{"compound": "Lu2Pt2O7", "space_group": "#227", "method": "DFT (r2SCAN)", "shear modulus [GPa]": 110, "Young's modulus [GPa]": 282}
{"compound": "Cs2Rb3Sr2Ta2O8F3", "space_group": "P-1", "method": "DFT (r2SCAN)", "electronic permittivity by r2SCAN": 2.37}
{"compound": "CuNi2O4", "space_group": "#227", "method": "DFT (r2SCAN)", "net moment [μB/atom]": 0.1}
{"compound": "Mn2TiN3", "space_group": "#139", "method": "DFT (r2SCAN)", "density [g/cm³]": 5.89, "energy above competing phases [meV/atom]": 24, "cohesive energy [eV/atom]": 5.27, "states at Fermi level [per eV per atom]": 0.41}